{"compound": "ferroelectric orthorhombic HfO2", "experimental value": "HfO2 (phase not stated): smallest direct gap 5.9 eV", "method": "DFT (PBE)", "calculated smallest direct gap [eV]": 4.728}
{"compound": "rhombohedral MnS", "space_group": "R-3m", "experimental value": "MnS (α, Fm-3m): ordered moment 5 μB (for Mn, low temperature, neutron diffraction)", "method": "DFT (PBEsol)", "largest spin moment on one atom [μB]": 4.038}
{"compound": "orthorhombic TiCsOSe", "space_group": "Pmm2", "system": "on the lattice of RbTiOSe", "method": "PW91+U", "remark": "doubtful: the gap is so narrow that the bands may be crossed or inverted", "calculated band gap [eV]": 0.13}
{"compound": "monoclinic SnSi2Ge3", "space_group": "Cm", "system": "Imm2 order", "method": "r2SCAN meta-GGA", "energy relative to the Cc order [meV/atom]": 2.992}